Task: estimate the PBEsol + Boltzmann transport with a constant mean free path result for intermetallic NaHg2 in P6/mmm, no. 191 (geometry optimized at the r²SCAN level) (remark: not checked against measurements; the lattice has imaginary phonons at 295 K in one or more functionals).
Answer: orbital MR (B ⊥ I, Bλ = 100 T nm, three-axis average) 1.1 %, orbital MR (B ⊥ I, Bλ = 1000 T nm, three-axis average) 27 %, relative resistivity change from orbital motion in a longitudinal magnetic field, averaged over three axes at Bℓ = 100 T nm 0.34 % and relative resistivity change from orbital motion in a longitudinal magnetic field, averaged over three axes at Bℓ = 1000 T nm 7.8 %